Calculated properties

Q: What does transition-state theory on r²SCAN+rVV10 give for the reaction B-N + NH3 → B-NH2 + H-N of one molecule with one B-N bond in amorphous sp²-bonded BN (at one 1.48 Å bond picked for a low transition state, with the attacked B bonded to 3 N, and the leaving N to 3 B at angles of 102° and 143° to the bond) (remark: not checked against measurements; the glass is a bond-switching model; the highest of 2 saddles; rough, as the saddle's unstable mode wasn't resolved; no tunnelling or back reaction)?
A: The log10 of the prefactor in s⁻¹ (including the zero-point term, 25 °C) is 13.5, the log10 of the rate constant in s⁻¹ (once the molecule is beside the bond, 400 °C) is 11.6, the log10 of the rate per bond in s⁻¹ (in equilibrium with the gas at 1 bar, 400 °C) is 11.5, the log10 of the prefactor in s⁻¹ (including the zero-point term, 400 °C) is 13.3, the log10 of the rate constant in s⁻¹ (once the molecule is beside the bond, 900 °C) is 12.3 and the log10 of the rate per bond in s⁻¹ (in equilibrium with the gas at 1 bar, 900 °C) is 9.1.

Task: estimate the r²SCAN on r²SCAN+rVV10 geometries result for β-Si3N4(0001) with 6.0 NH2 and 6.0 NH per nm².
Answer: electronic dielectric constant (in the middle of a thin slab, along its normal) 4.1

Task: estimate the harmonic transition-state theory on rev-vdW-DF2 result for the surface reaction NH₃(ads) + F(ads) → NH₂(ads) + HF(ads) on Si-terminated hexagonal MoSi₂(101̄1) (remark: this method missed its lab check on barriers).
Answer: log10 of the forward rate constant in s⁻¹ (200 °C, per site at unit coverages) 0.7, log10 of the forward rate constant in s⁻¹ (300 °C, per site at unit coverages) 2.7, log10 of the forward rate constant in s⁻¹ (400 °C, per site at unit coverages) 4.2 and log10 of the backward rate constant in s⁻¹ (300 °C, per site at unit coverages) 7.2

Q: What does PBEsol + transition-state theory with r²SCAN vibrations give for RhAl (Pm-3m) (0.2 at.% excess Al) (remark: the same calculation in r2SCAN missed its lab check on diffusion in compounds; a lower path may exist)?
A: The Arrhenius activation energy at 300 °C of the net-transport (not tracer) diffusivity of Al is 4.00 eV, the log10 of the net-transport (not tracer) diffusivity of Al in cm²/s at 100 °C is -55.4, the log10 of the net-transport (not tracer) diffusivity of Al in cm²/s at 300 °C is -36.5 and the log10 of the net-transport (not tracer) diffusivity of Al in cm²/s at 400 °C is -31.3.

Q: What does LAK + Boltzmann transport with a constant mean free path give for cubic Laves phase Al₂La (r2SCAN structure) (remark: the same calculation in r2SCAN missed its lab check)?
A: The ordinary weak-field Hall coefficient at 295 K (negative if electron-like) is 5.14 ×10⁻¹⁰ m³/C.

Q: What does B2GP-PLYP-D3(BJ)//ωB97X-D3(BJ) give for the gas-phase dissociative electron attachment e⁻ + TeH(OMe) → TeH + OCH3⁻ (remark: not checked against measurements)?
A: The thermochemical threshold energy at 0 K is 0.50 eV.

Q: What does PBEsol with a finer k-mesh on r²SCAN+rVV10 geometries give for a w-Al₀.₆₇Sc₀.₃₃N(0001) capacitor (Pt(111) electrodes, shorted, V = 0) (8 cation planes thick, ordered alloy with zigzag chains of the rarer cation, fcc Pt strained to fit the film, abrupt single-domain model, with 1/3 N removed for each outermost cation at its top interface) (remark: not checked against measurements)?
A: The energy difference between the polarities (polarized up minus down) is 0.50 J/m².

Q: What does r²SCAN-D4/SMD//B3LYP-D4 give for the aqueous cleavage of the Sb-O bond of Sb(OH)2-OSb(OH)2 (a cluster model of the native oxide of a III-V compound of Sb) by water (3 further explicit waters, in pure water, associative path) (remark: this method missed its lab check; no saddle was found, so a constrained structure stands in for it)?
A: The Gibbs energy of the fourth transition state relative to the separated reactants (Sb-O breaks, 25 °C) is 16.5 kJ/mol.

Task: estimate the RPBE//r²SCAN+rVV10 result for the reaction H2S(g) → S(surface) + H2(g) on S/Mo(100) with 10.1 S atoms nm⁻² adsorbed on the originally clean surface (0.79 nm² cell) (remark: r2SCAN+rVV10 missed its lab check; r2SCAN+rVV10's magnetism here may be an artefact).
Answer: mean reaction energy (from zero up to this coverage) -2.20 eV

Task: estimate the PBEsol result for adsorbed atomic O on the (111) surface of Rh (Fm-3m) (unreconstructed, with the A step (close-packed, with a square microfacet), on the vicinal (557) surface with terraces 13.1 Å wide, one O per 8.0 Å of step, with O at the step, in an hcp hollow, bonded to 2 Rh of the step's edge and 1 Rh of the terrace).
Answer: height above the unrelaxed step edge 1.14 Å, offset from the unrelaxed step edge towards the lower terrace -0.66 Å and shortest O-Rh distance 1.95 Å

Q: What does B3LYP-D4/C-PCM give for TS2 for Si–O bond cleavage in Si(OSiH₃)(OH)₂-OSiH₃ (SiO₂ cluster model) by aqueous H₂F₃⁻ (3 further explicit waters, etchant at 1 mol/L, associative path; at this point: Si-O breaks and 2 H transfers)?
A: The Si-O distance (bond to the leaving group) is 1.909 Å and the magnitude of the imaginary frequency is 69 cm-1.

Q: What does r2SCAN give for interstitial H next to interstitial H in 2H-WS2 (P63/mmc) (2H polytype, at the measured lattice, charge 0, C2h symmetry, local vibrational mode: the highest of 5, mainly a stretch of H-H)?
A: The share of the mode's kinetic energy (on one of the defect's two H) is 0.50, the share of the mode's kinetic energy (on the other of the defect's two H) is 0.50 and the angle of the motion from the c axis (for the other of the defect's two H) is 85 degrees.

Task: estimate the harmonic transition-state theory on rev-vdW-DF2 result for the dissociation of adsorbed SiHCl₃ into adsorbed SiCl₃ and H on Co/Si-terminated CoSi(100) with 7.7 preadsorbed O atoms per nm² (1.17 nm² cell) (remark: this method missed its lab check on clean surfaces' barriers; the layer has a lower arrangement that the search missed; the surface itself rearranges; counts from the reactant's rearranged layer; the barrier may be too low, as DFT didn't follow the whole path).
Answer: log10 of the reaction probability per collision from the gas (300 °C, if the layer doesn't block it) 0.0

Q: What does r²SCAN with HSE06 band edges give for Ta on Sn's site in rutile SnO2 (P42/mnm) (remark: a further charge may be stable; this method missed its lab check)?
A: The highest stable charge is 1 e and the lowest stable charge is 0.00 e.

Q: What does RPBE//r²SCAN+rVV10 give for the etch step *CuF + *F → CuF2(g) (the Cu is an adatom, and takes F from the terrace) on Cu(111) with 4.6 F per nm² on its terrace (0.88 nm² cell) (remark: not checked against measurements; the open-shell product is less sure)?
A: The reaction energy (to the separated products) is 1.25 eV and the desorption energy of the gaseous product is 1.82 eV.

Task: estimate the HISS result for an As dangling bond (backed by one As, one Ga and one In) with O in place of the As near the interface of Al2O3 on As-terminated In0.5Ga0.5As(001) (0.9 Å into the In0.5Ga0.5As from interface 1, the upper As-terminated (001) face of In0.5Ga0.5As against Al2O3) (remark: one site in one model; a metastable level in HSE06; the same calculation in HSE06 missed its lab check).
Answer: transition level above valence band of In0.5Ga0.5As (0/-1) 0.58 eV

Q: What does r²SCAN-D4//ωB97X-D3(BJ) give for the gas-phase ion-pair formation e⁻ + GeEt3Cl → GeEt3⁺ + Cl⁻ + e⁻ (remark: not checked against measurements)?
A: The thermochemical threshold energy at 0 K is 7.02 eV.

Q: What does HISS give for an interstitial water molecule (undissociated or as an OH pair) in a-InGaZnO₄ (at a site beside a void where it rests at charge 0 as two hydroxyls, with O bonded to In at 2.15 Å, In at 2.25 Å, Ga at 2.27 Å, and O bonded to Zn at 2.05 Å, Zn at 2.12 Å, In at 2.38 Å, Fermi level at the conduction band minimum, against water vapour) (remark: a learned potential made the glass; not checked against measurements, and a related check on crystals missed; without dispersion; one site in one model)?
A: The formation energy (charge 0) is -0.49 eV.

Q: What does PBE0-D3(BJ)//ωB97X-D3(BJ) give for the gas-phase ion-pair formation e⁻ + Zn(nBu) → Zn⁺ + nBu⁻ + e⁻ (remark: not checked against measurements)?
A: The thermochemical threshold energy at 0 K is 9.95 eV.

Q: What does optB88-vdW//rev-vdW-DF2 give for CH₂CHCCH(ads) on CoAl(110) with Al/Co termination (remark: the same calculation in rev-vdW-DF2 missed its lab check on binding energies)?
A: The harmonic free energy of adsorption at 10 Pa (200 °C) is -1.41 eV, the harmonic free energy of adsorption at 10 Pa (300 °C) is -1.10 eV and the harmonic free energy of adsorption at 10 Pa (400 °C) is -0.80 eV.

Task: estimate the r2SCAN result for Y-doped ferroelectric orthorhombic HfO₂ (Pca2_1) with 12.5% of the cations substituted, the dopants clustered on neighboring sites and charge-compensating vacancies on 3.12% of the O sites (stress-free, Hf28Y4O62 cell, single domain, axis 1 the long one and 3 along the polarization as counted from fluorite) (remark: not checked against measurements).
Answer: piezoelectric constant d31 3.8 pm/V, piezoelectric constant d32 -5.5 pm/V, piezoelectric constant d15 3.4 pm/V and piezoelectric constant d24 11.2 pm/V

Task: estimate the r²SCAN+rVV10//rev-vdW-DF2 result for Mo(NH)Cl₂(ad) → MoNCl₂(ad) + H(ad) on β-Mo₂N(001) (Mo/N-terminated) (remark: the same calculation in rev-vdW-DF2 missed its lab check; the barrier may be too low, as DFT didn't follow the whole path).
Answer: activation barrier from the adsorbed reactant 0.90 eV

Q: What does r²SCAN+rVV10 give for polar orthorhombic (Pca2_1) HfO₂, La on 6.25% of cation sites, Sc on 6.25% of cation sites, compensating O vacancies on 3.12% of O sites (stress-free, one quasi-random Hf28La2Sc2O62 cell)?
A: The effective coordination number of La is 6.3, the mean bond length of La is 2.395 Å, the effective coordination number of Hf is 6.5, the mean bond length of Hf is 2.124 Å, the effective coordination number of Sc is 6.8 and the mean bond length of Sc is 2.165 Å.

Q: What does optB88-vdW//r²SCAN+rVV10 give for the reaction HfCp(NMe2)3 → Hf(C5H5)(NMe2)2* + NMe2* (HfCp(NMe2)3 = (cyclopentadienyl)tris(dimethylamido)hafnium) at a full inhibitor layer of ethanethiol (bound by EtSH → C2H5S* + ½ H2; 6.1 per nm²), less one molecule per cell, on bare W(110) surface (1.48 nm² cell) (remark: not checked against measurements; from a constrained structure, not a true saddle; the inhibitors move aside, over an unknown barrier)?
A: The transition-state energy (relative to the separated reactants) is 2.83 eV, the activation barrier (from the adsorbed state) is 3.41 eV and the shift of the transition-state energy by the inhibitor (inhibited less uninhibited surface, each at its best site) is 5.06 eV.

Q: What does RPBE ΔSCF on r²SCAN+rVV10 geometries give for an F atom (in F2S; bonded to S; one of 2 alike) of reacted SF4 (split into F2OS (with O from the slab, on Ir) and 2 × F (on Ir)) on (2×2)-O_fcc/Ir(111) at θ_O = 0.25 (coverage 0.98 per nm²) (remark: not checked against measurements; other products may be lower)?
A: The core-level F 1s binding-energy shift (relative to F bonded to S in gaseous SF4, the mean over its unlike such atoms, after adding the adsorbate-free surface's work function) is -2.43 eV.

Task: estimate the r²SCAN+rVV10 result for the etch step (*GeH)(*Si)2Si(OH) + H2O(g) → (*Si)2Si(OH)2 + *GeH2 (H2O breaking the Si-Ge dimer bond) on H-terminated Si₀.₅Ge₀.₅(100)-(2×1) with one H per dimer atom (at the Si that starts bonded to O at 1.66, Si at 2.35, Si at 2.36 and Ge at 2.47 Å, whose 2.47 Å bond breaks, 1.22 nm² cell) (remark: one random arrangement of the alloy; so low a frequency is only rough).
Answer: lower bound on the transition state's imaginary frequency 176 cm-1

Q: What does PBEsol ΔSCF on r²SCAN+rVV10 geometries give for a surface O atom (bonded to 2 La, and to Hf of the adsorbate; 0.9 Å above the adsorbate-free surface's top heavy atom) beside the adsorbed product of the step HfCl4 → HfCl3* + Cl* on clean (0001) surface of hexagonal La₂O₃ (coverage 0.83 per nm²) (remark: its lab check passed, but had no case like this; the product may have lower forms; a little less sure, as it converged slowly)?
A: The core-level O 1s binding energy (from the vacuum level of the adsorbate-free surface, calibrated to one measured line) is 534.48 eV.

Q: What does r²SCAN+rVV10 give for the reaction H(g) → H(surface) on clean InP(110) surface after uptake of 12.2 H atoms/nm² (1.47 nm² cell) (remark: this method missed its lab check on metals; a rebuilt layer, which a real surface needn't reach)?
A: The mean reaction energy (from zero up to this coverage) is -2.38 eV.

Task: estimate the r²SCAN on r²SCAN+rVV10 geometries result for a surface N atom (bonded to 3 Al, and to Ga of the adsorbate; 0.1 Å above the adsorbate-free surface's top heavy atom; one of 2 alike) beside reacted GaMe3 (split into CH3Ga (on Al and N) and 2 × CH3 (on Al)) on pristine AlN (101̄0) facet (coverage 1.08 per nm²) (remark: other products may be lower).
Answer: Bader charge of N (ground state) -2.18 e, Bader charge of N (with the core hole, counting its charge) -1.66 e and range of the initial-state N 1s shifts over the like atoms (highest less lowest) 0.05 eV

Task: estimate the r²SCAN+rVV10 result for TiO₂ in the rutile structure ((111) film clamped to the lattice of IrO2, space group C2/m, the ideal rutile cell's axes a ≤ b) (remark: this method missed its lab check; functionals disagree on whether it's polar; its symmetry isn't settled; r2SCAN+rVV10 missed a lab check of how strain shifts anatase's soft mode; undoped rutile TiO2 comes out much too soft).
Answer: soft-mode frequency along a 53 cm-1, soft-mode frequency along b 53 cm-1, soft-mode frequency along c 53 cm-1, soft-mode share of the ionic permittivity along a 0.12, soft-mode share of the ionic permittivity along b 0.12 and soft-mode share of the ionic permittivity along c 0.76

Task: estimate the ωB97M-V/SMD//B3LYP-D4 with no outer waters result for the aqueous species Ti(C₄H₃O₆)(OH)₃(H₂O)²⁻ (distorted octahedral, singlet, ligand bound by 1 alcohol O and 1 carboxyl O, protonated at alcohol O; ligand, in any protonation state: L-tartrate).
Answer: HOMO energy -9.502 eV, LUMO energy (may be a diffuse state) 0.771 eV, continuum solvation energy -803.8 kJ/mol and dipole moment (about the center of mass) 10.42 D

Q: What does transition-state theory on ωB97M-V//r²SCAN+rVV10 give for bis(dimethylamino)dimethylsilane adsorbed on methylated a-SiO₂ representing SiOCH, with surface densities of 2.8 nm⁻² for Si-CH₃ and 1.4 nm⁻² for OH (1.45 nm² cell, gas at 10 Pa) (remark: not checked against measurements; one patch of a glass that a learned potential made; the slab may have a lower form)?
A: The log10 of the equilibrium fractional coverage by the intact molecule, ignoring reactions (250 °C) is -6.2.